compound	space group	case	functional	remark	isotropic ²⁹Si hyperfine coupling a [MHz]	axial ²⁹Si hyperfine coupling b (A∥ = a + 2b) [MHz]
sinoite (disilicon dinitride oxide)	-	complex formed by a carbon-on-nitrogen substitution and nitrogen on the oxygen site, charge -1, spin 1/2, about C1 symmetry, nucleus: Si with 1 O at 1.63 Å, 2 N at 1.73 Å and 1 C at 1.79 Å, 1.79 Å from the atom with the most spin	DD-PBE0 on HSE06 geometries	the isotropic part lacks core polarization	36.3	-1.65
4H-silicon carbide	-	complex formed by a boron-on-silicon substitution and a vanadium-on-silicon substitution, 4H polytype, charge -1, spin 1/2, on the hexagonal site of Si and the quasi-cubic site of Si, about C1 symmetry, nucleus: Si with 4 C at 1.87 to 1.90 Å, 3.2 Å from the atom with the most spin	hybrid DFT (HSE06)	the isotropic part lacks core polarization	-25.9	-1.78
alpha-quartz SiO2	P3221	Ga on Si's site next to P on Si's site, charge +1, spin 1/2, about C1 symmetry, nucleus: Si with 4 O at 1.59 to 1.69 Å, 1.69 Å from the atom with the most spin	r2SCAN on HSE06 geometries	HSE06, which gave the structure, may spread the hole too far; the isotropic part lacks core polarization	28.7	-0.39
diamond cubic silicon	Fd-3m, #227	complex formed by a sulfur substitutional and a nickel interstitial, charge +1, spin 1/2, about C1 symmetry, nucleus: Si with 4 Si at 2.34 to 2.35 Å, 5.23 Å from the atom with the most spin	hybrid DFT (HSE06)	the isotropic part lacks core polarization	-19.4	-1.39
hafnon (hafnium silicate)	-	complex formed by a phosphorus-on-silicon substitution and a titanium-on-hafnium substitution, charge -3, spin 1, about C1 symmetry, nucleus: Si with 4 O at 1.65 to 1.74 Å and 1 P at 2.33 Å, 3.53 Å from the atom with the most spin	r2SCAN on HSE06 geometries	the isotropic part lacks core polarization	-6.76	-0.32
beta-silicon nitride	-	complex formed by an aluminum-on-silicon substitution and a hafnium-on-silicon substitution, charge 0, spin 1/2, about Cs symmetry, nucleus: Si with 4 N at 1.71 to 1.72 Å, 1.72 Å from the atom with the most spin	PBEsol on HSE06 geometries	the isotropic part lacks core polarization	16.0	0.38
zinc-blende SiGe	-	manganese-on-silicon substitution, an ordered alloy, charge -2, spin 5/2, about Td symmetry, nucleus: Si with 4 Ge at 2.39 to 2.40 Å, 7.88 Å from the atom with the most spin, mean of 12 alike	r2SCAN on HSE06 geometries	a mean over unlike nuclei or directions; the isotropic part lacks core polarization	-0.99	-0.14
ferroelectric orthorhombic hafnium oxide	-	complex formed by a scandium-on-hafnium substitution and a silicon-on-hafnium substitution, charge -2, spin 1/2, about C1 symmetry, nucleus: Si with 3 O at 1.68 to 1.70 Å, part of the defect and with the most spin	DD-PBE0 on HSE06 geometries	the electron may be partly the host's own; the isotropic part lacks core polarization	-1679	-58.8
monoclinic ZrO2	P21/c	Si on Zr's site next to Ta on Zr's site, charge 0, spin 1/2, about C1 symmetry, nucleus: Si with 3 O at 1.66 to 1.69 Å, part of the defect and with the most spin	hybrid DFT (HSE06)	this charge is never the stable one; the isotropic part lacks core polarization	-1624	-60.3